First-principles data

α-quartz SiO₂(0001) with 9.7 OH per nm², all in geminal Si(OH)2 pairs, etch step (*O)2Si(OH)2 + HF(g) + NH3(g) → (*O)2SiF(OH) + H2O(g) + NH3(g) (HF replacing OH, with NH3 as the proton's relay), 1.44 nm² supercell | r²SCAN+rVV10 (remark: the saddle covers only a later part of the step; the saddle may be that of another motion) | zero-point correction to the activation barrier (from the adsorbed state) -0.03 eV | zero-point correction to the transition-state energy (relative to the separated reactants) 0.20 eV
amorphous Si3N4 with 4.3 F and 4.3 NH per nm², etch step (*N)2SiF2 + ClF3(g) → (*N)SiF3 + *N(ClF2) (ClF3 breaking the Si-N back bond; once the site has reacted with 1 HF), at the Si that starts bonded to F at 1.58, F at 1.58, N at 1.72 and N at 1.74 Å, whose 1.72 Å bond breaks, 1.16 nm² cell | r²SCAN+rVV10 (remark: one patch of a glass that a learned potential made; one site of one small amorphous model; the surface is metastable, as it has a lower form) | zero-point correction to the activation barrier (from the adsorbed state) -0.07 eV | zero-point correction to the transition-state energy (relative to the separated reactants) -0.05 eV | zero-point correction to the adsorption energy before reaction 0.01 eV